First-principles data

Within PBEsol, tetragonal ordered Sr4As0.5P2.5 (I-4, no. 82) is found to have a B0 of 43 GPa. Within EAM (force field), triclinic PtCu6 (P-1, no. 2) (remark: doubtful: it relaxed to a cell whose proportions differ from the given one's by over 8%) is found to have a mean atomic volume of 12 A^3/atom. rhombohedral Mo2W2Cr9 (R3m, no. 160) was studied in HSE06, where its mean atomic volume equals 13 A^3/atom. Within LDA, tetragonal ordered CaCd0.25Hg0.75Ge (I-42m, no. 121) is found to have an average DOS within approximately ±0.4 eV of the Fermi level of 0.316 states/eV per atom. Within SevenNet-l3i5 (machine-learned potential), orthorhombic Ta12RhAuSb2 (Pmm2, no. 25) is found to have a polycrystalline transverse sound velocity of 1.754 km/s and a Debye temperature from elastic wave velocities of 224.2 K. A selenium dopant on an oxygen site (4-fold site) in tetragonal La2MoO6 (I41/acd, no. 142) (1 in 24) was studied in PBEsol, where its energy of substitution equals 5.1 eV. The (11-20) face of rhombohedral LaYS2 (R-3m, no. 166) (3.9 Å film) was studied in HSE06, where its work function equals 2.4 eV. Within r2SCAN+D3(BJ), an antimony dopant on a sulfur site (site 2 of 4) in hexagonal ordered TaW0.5Mo0.5S4 (P-6m2, no. 187) (3.12% Sb) is found to have a lattice constant a of 3.255 angstrom, a unit cell dimension c of 24.72 angstrom, a mean dopant-site bond length (CN = 3) of 2.770 angstrom and a volume change per atom of 1.151 %.